First-principles data

We ran r²SCAN on the 36 Zn atoms in amorphous In-Ga-Zn oxide (In:Ga:Zn = 5:1:6) (defect-free, quenched sample 5) (remark: not checked against measurements; a learned potential made the glass) and found that its atom-to-atom spread (1σ) of the initial-state Zn 1s shift is 0.32 eV, its minimum initial-state Zn 1s binding energy shift relative to the mean is -0.51 eV and its highest Zn 1s binding energy shift from the atoms' average in the initial-state approximation is 0.90 eV.